PBEsol predicts that Hf1 N6 Zr5 [P-6m2] (sheared by +0.75% between the [0001] and [1-100] axes) has a mean distance to the closest neighbouring atom of 2.262 Å, a distance from zirconium to the closest atom in its first coordination shell of 2.264 Å and a longest Zr bond length in the first coordination shell of 2.291 Å.

PBE predicts that Hg1 S2 Se2 Zn3 [P3m1] (remark: without LO-TO splitting) has a highest optical phonon frequency at Γ of 301 cm-1.

r2SCAN gives perovskite-type YRh3B [Pm-3m] (+4.5% biaxial strain in the (110) plane) a theoretical density of 8.806 g/cm3, a mean distance to the closest neighbouring atom of 2.270 Å, a distance from boron to the closest atom in its first coordination shell of 2.103 Å, a longest B bond length in the first coordination shell of 2.183 Å and a strain component in the direction normal to (110) of -3.330 %.

r2SCAN gives Ag2S [Cmce] a theoretical density of 7.298 g/cm3, a mean distance to the closest neighbouring atom of 2.578 Å, a unit cell dimension a of 4.766 Å, a b of 7.306 Å, a cell parameter along the c axis of 6.476 Å and a mean distance between the sulfur site and the 8 closest atoms of 2.717 Å. In experiments on Ag2S (β, acanthite, P21/c), the density is 7.326 g/cm³.